DFT results

Crystal  Symmetry  System  Method  Remark  Harmonic wavenumber [cm-1]
monoclinic hafnium oxide  -  lithium–silicon complex (Li_i–Si_Hf), charge -1, C1 symmetry, local vibrational mode: the only one, mainly a stretch of O-Si  HSE06 at r2SCAN's lattice  its lab check passed, but had no case like this; may lie within the host's longitudinal optical band  849
alpha-quartz SiO2  P3221  C on Si's site next to N on O's site, charge -1, C1 symmetry, local vibrational mode: the 3rd highest of 4, in a phonon gap  RPBE at r2SCAN's lattice  its lab check passed, but had no case like this; the structure may be metastable in r2SCAN  945